At the r2SCAN+rVV10 level, the reaction N-H* + ZnEt2 → N-ZnEt* + C2H6 (first ligand exchange) on AlN(10-10) with NH$_{2}$ on every surface Al and H on every surface N, one per atom (0.93 nm² cell) shows a ZPE correction to the activation barrier, relative to the adsorbed state of -0.07 eV, a ZPE contribution to the saddle-point energy relative to the separated reactants of -0.07 eV, a change in the pre-reaction adsorption energy on including ZPE of 0.00 eV and a ZPE(separated products) − ZPE(separated reactants) of 0.01 eV.

According to HSE06 on r2SCAN geometries, an O atom (bonded to 1 In and 2 Ga; 3.99 Å from the defect) at interstitial H (charge +1; as a hydroxyl; nearest metals Zn at 2.3 Å, Zn at 2.4 Å, Ga at 2.5 Å, Ga at 2.8 Å and In at 3.2 Å) in non-crystalline InGaZnO$_{4}$ formed by cooling at 270 kelvin per picosecond (remark: such values missed their lab check; a learned potential made the glass) has a ¹⁷O QCC (C_Q) of -3.00 MHz.

At the r2SCAN+rVV10 level, a free-standing (111) slab of cubic (Fm-3m) ZrO$_{2}$ with 3 cation layers (bare, held to its symmetry) (remark: not checked against measurements; keeps its phase only while its symmetry is held) shows a γ$_{surf}$ (mean of both faces) of 1.27 J/m2, a relative energy with the bulk monoclinic (P21/c) phase set to zero of 730.7 meV per cation, an E$_{rel}$ with respect to the lowest minimum located for this film of 20 meV per cation and a magnitude of the vacuum potential step across the slab of 0.00 eV.

According to transition-state theory on ωB97M-V//r2SCAN+rVV10, tetrakis(dimethylamido)hafnium adsorbed on a full inhibitor layer of CF3COOH (bound by CF3COOH + NH2* → C2O2F3* + NH3; 3.4 per nm²), less one molecule per cell, on amorphous Si$_{3}$N$_{4}$ surface with 4.3 NH$_{2}$ nm⁻² and 4.3 NH nm⁻² (1.16 nm² cell) (remark: not checked against measurements; one patch of a glass that a learned potential made; the slab has a lower form; with estimated vibrations) has an Arrhenius E$_{des}$ for intact molecular desorption at 250 °C of 0.74 eV, a log10 of the molecular desorption rate constant in s⁻¹ at 150 °C of 10.2, a log10 of the molecular desorption rate constant in s⁻¹ at 250 °C of 11.9 and a log10 of the molecular desorption rate constant in s⁻¹ at 350 °C of 13.1.

According to r2SCAN-D4//PBE0-D3(BJ), the gas-phase reaction SiMeCl3 + NH3 → SiCl3(NH2) + CH4 has a ΔH(298 K) of reaction of -55.4 kJ/mol.

According to scalar-relativistic LDA, a free pair of neutral palladium and iridium atoms (lowest electronic state found, spin-unrestricted) (remark: unlike r2SCAN's) has a twice the total spin projection (2S_z) at 0.7 Å of 1.

At the LAK + Boltzmann transport level, hcp Ru(0001) with one adsorbed Ti atom per cell (101 Å² surface cell) (remark: the same calculation in r2SCAN missed its lab check) shows a diffusivity of surface scattering, 1 - p (0 if perfectly specular) of 0.438, a resistivity size-effect coefficient per surface, Δρ × t, thick-film limit of 3.14 μΩ cm nm, a diffuse scattering cross section per defect of 40.8 Å² and an increase in ρt over the clean surface, normalized to 1 defect per nm² of 2.93 μΩ cm nm.

At the r2SCAN level, cleavage on the (101) plane of MoSi2 (I4/mmm) (C11b structure, cut between atomic planes 0.98 Å apart, with Si outermost on both sides) shows an unrelaxed separation energy at an opening displacement of 0.15 Å of 0.168 J/m2, an unrelaxed separation energy at an opening displacement of 0.3 Å of 0.581 J/m2, an unrelaxed separation energy at an opening displacement of 0.45 Å of 1.125 J/m2, an unrelaxed separation energy at an opening displacement of 0.56 Å of 1.553 J/m2, an unrelaxed separation energy at an opening displacement of 0.6 Å of 1.710 J/m2 and an unrelaxed separation energy at an opening displacement of 0.8 Å of 2.468 J/m2.

According to PBE0-D3(BJ)/SMD//B3LYP-D4, the aqueous oxidation of the Ge-H bond of GeF3-H by HO2⁻ (3 further explicit waters, etchant at 1 mol/L, multistep oxidation) (remark: this method missed its lab check) has a Gibbs free energy of association of the separated reactants into the reactant complex at 25 °C of 31.3 kJ/mol, a G(first intermediate, adduct) − G(separated reactants) at 25 °C of -1.2 kJ/mol, a free energy at 25 °C of the second activated complex (4 hydrogen transfers) relative to the sum of the individual reactant free energies of 2.4 kJ/mol, a Gibbs energy ΔG of the 2nd intermediate (addition complex) relative to the infinitely separated reactants at 25 °C of -59.1 kJ/mol, a relative Gibbs energy of the third transition state (Ge-O bond formation, 25 °C, separated reactants = 0) of -44.9 kJ/mol and an Int3 adduct free energy vs. free reactants (25 °C) of -47.7 kJ/mol.

At the PBEsol level, Hf$_{0.5}$Zr$_{0.5}$O$_{2}$:Te (Pca2₁, Te on 6.25% of cation sites) (stress-free, one quasi-random Hf15Zr15Te2O64 cell, single domain, axis 1 the long one and 3 along the polarization as counted from fluorite) (remark: not checked against measurements) shows an elastic stiffness coefficient c44 (Voigt notation) of 85 GPa, an elastic stiffness coefficient c55 (Voigt notation) of 88 GPa and an elastic stiffness coefficient c66 (Voigt notation) of 119 GPa.

At the RPBE on rescaled r2SCAN geometries level, a free-standing 0.74 nm thick (10-10) film of VSi2 (P6222) (11 atomic layers, both faces Si-terminated and cut 0.64 Å above the next Si layer, 300 K, current along [0001]) (remark: not checked against measurements) shows a Sharvin conductance per width G$_{Sh}$/W at a Fermi-level offset of -0.2 eV of 3.53 G₀/nm, a Sharvin conductance per width G$_{Sh}$/W at a Fermi-level offset of -0.1 eV of 3.65 G₀/nm, a Sharvin conductance per width G$_{Sh}$/W at a Fermi-level offset of +0.1 eV of 3.96 G₀/nm and a Sharvin conductance per width G$_{Sh}$/W at a Fermi-level offset of +0.2 eV of 3.60 G₀/nm.

At the ωB97M-V//ωB97X-D3(BJ) level, the gas-phase dissociation BMeBr2 → BMeBr + Br (remark: not checked against measurements) shows a bond dissociation energy D_0 of 4.39 eV.

According to r2SCAN, a Zn atom (bonded to 4 O; 3.30 Å from the defect) at interstitial H (charge +1; as a hydroxyl; nearest metals Ga at 2.4 Å, In at 2.7 Å, In at 2.7 Å, Ga at 3.0 Å and Zn at 3.3 Å) in amorphous InGaZnO_x (In/Ga/Zn molar ratio 1/3/2) (remark: such values missed their lab check; a learned potential made the glass) has a C_Q(⁶⁷Zn) of 17.5 MHz and an EFG tensor asymmetry of 0.55.

According to r2SCAN, a substitutional Ti impurity at the Ta site in hexagonal tantalum disilicide (P6$_{2}$22) has a point-defect relaxation volume from a 243-site supercell calculation of -1.2 Å³, a separation between the defect atom and its nearest Si neighbour of 2.57 Å and a Q$_{Bader}$(Ti), defect atom of 1.27 e.

At the r2SCAN ΔSCF level, a Ga atom (neighbours O at 1.85, 1.85 and 1.86 Å; H at 1.57 Å; nearest metal Ga at 3.06 Å; 1.57 Å from the defect) at an O vacancy holding one H (charge +1; as H on metal; the missing O was bonded to 4 Ga; nearest metals Ga at 1.8 Å, Ga at 2.1 Å, Ga at 2.2 Å, Ga at 2.3 Å and Ga at 3.4 Å) in Ga$_{2}$O$_{3}$ in the amorphous state (remark: not checked against measurements; a learned potential made the glass; without the cell's charged background, about 0.2 eV higher per unit of positive charge) shows a Ga 2p XPS binding energy shift vs. the mean over Ga atoms in the defect-free film of -0.01 eV.

According to scalar-relativistic r2SCAN, a free pair of neutral phosphorus and tungsten atoms (lowest electronic state found, spin-unrestricted) has an expectation value of S² at a separation of 2 Å of 3.88.

According to rev-vdW-DF2, the reaction Mo(CH2CHCH2)Cp(CO)2* → MoCp(CO)2* + CH2CHCH2* on Mo(110) precovered with 1.7 CH2CHCH2 per nm² (1.75 nm² cell) (remark: this method missed its lab check on clean surfaces' barriers) has a transition-state energy referenced to the vapour-phase reactant of -4.55 eV.

At the RPBE//r2SCAN+rVV10 level, the reaction H* + H* → H2(g) (recombinative desorption) at facing atoms of two dimer rows (Si-H and Ge-H) on Si(001) surface with a 2×1 surface unit cell and H termination (2.36 nm² cell) (remark: not checked against measurements) shows a reaction energy with products at infinite separation of 1.81 eV.

According to ωB97M-V//ωB97X-D3(BJ), the gas-phase dissociative ionization e⁻ + SbOF3 → SbF3 + O⁺ + 2 e⁻ (remark: not checked against measurements) has a thermochemical reaction threshold ΔE(0 K) of 15.55 eV.

According to HSE06 on r2SCAN geometries, an O atom (bonded to 3 In and 1 Zn; 3.79 Å from the defect) at interstitial H (charge +1; as a hydroxyl; nearest metals Zn at 2.3 Å, Zn at 2.5 Å, Zn at 2.5 Å, In at 2.6 Å and Ga at 2.7 Å) in amorphous InGaZnO_x (In/Ga/Zn molar ratio 1/1/4) (remark: such values missed their lab check; a learned potential made the glass) has a ¹⁷O QCC (C_Q) of -2.65 MHz.

At the HSE06 (partly with r2SCAN force constants) + T-matrix and Boltzmann transport level, a vanadium interstitial defect in diamond cubic elemental silicon (charge +2, 3 unpaired electrons, no free-carrier scattering) (remark: the same calculation in r2SCAN missed its lab check on dopants that give free carriers; leaves out scattering by the defect's spin or reorientation) shows a phonon thermal conductivity at 300 K and a defect density of 1 × 10¹⁷ cm⁻³ of 174 W/m-K, a lattice thermal conductivity (LTC) with 1 × 10^18 defects/cm^3 at T = 300 K of 172 W/m-K, a phononic thermal conductivity at 300 K with 1 × 10¹⁹ defects per cubic centimetre of 158 W/m-K, a lattice thermal conductivity at 300 K for a defect concentration of 1 × 10²⁰ cm⁻³ of 101 W/m-K and a κ$_{ph}$ (T = 300 K, n$_{def}$ = 1 × 10²¹ cm⁻³) of 40.7 W/m-K.

At the r2SCAN level, polar orthorhombic (Pca21) ZrO2 with Ba on 3.12% of the cation sites and compensating vacancies on 1.56% of the O sites ((001) film at -2% biaxial strain, one quasi-random Zr31BaO63 cell, single domain, axis 1 the long one and 3 along the polarization as counted from fluorite) (remark: not checked against measurements) shows a piezoelectric coefficient e$_{31}$ of -0.99 C m⁻², a piezoelectric coefficient e$_{32}$ of -2.04 C m⁻², a piezoelectric coefficient e$_{15}$ of -0.10 C m⁻² and a piezoelectric coefficient e$_{24}$ of 0.75 C m⁻².

According to PBE0-D3(BJ)//ωB97X-D3(BJ), the gas-phase dissociative ionization e⁻ + ZnEt(NHtBu) → Zn(NHtBu)⁺ + C2H5 + 2 e⁻ (remark: not checked against measurements) has a thermochemical reaction threshold ΔE(0 K) of 10.18 eV.

According to harmonic transition-state theory on RPBE//rev-vdW-DF2, the reaction between adsorbed TiF$_{2}$ and adsorbed H giving adsorbed TiF and adsorbed HF on Si-terminated C49-TiSi$_{2}$(021) (indexed with a < c < b) (remark: the saddle is only one stage's, and another may be higher; DFT didn't follow the whole path) has a common logarithm of the rate constant of the back reaction in s⁻¹ per site, at 300 °C and unit coverages of 8.5.